Calculated properties

r2SCAN+rVV10 run on bare Pd(111), surface Pd atom (bonded to H and 9 Pd, and to Si of the adsorbate; 0.1 Å above the adsorbate-free surface's top heavy atom; one of 4 alike) beside reacted Si2H6 (split into 2 × SiH (on Pd) and 4 × H (on Pd)), coverage 0.95 per nm² (remark: other products may be lower) finished: Pd-H bond distance = 1.84 Å, min. Pd-Pd bond distance = 2.72 Å, longest Pd–Pd bond length = 2.88 Å, Pd(surface)-Si(adsorbate) bond distance = 2.25 Å